DFT results

r2SCAN meta-GGA gives Li$_{3}$In (Fm-3m) a C$_{44}$ of 27.76 GPa, a polycrystalline Poisson's ratio ν (Hill average) of 0.250, a v$_{L}$ (polycrystal) of 3.873 km/s, a S-wave velocity of the polycrystalline material of 2.236 km/s and a θ$_{D}$ from the mean sound velocity of 279.7 K.

PET-MAD-S 1.6 (machine-learned potential) gives ordered Sr$_{0.5}$Ca$_{0.5}$Pt$_{5}$ (P6/mmm) a bulk elastic modulus of 167 GPa.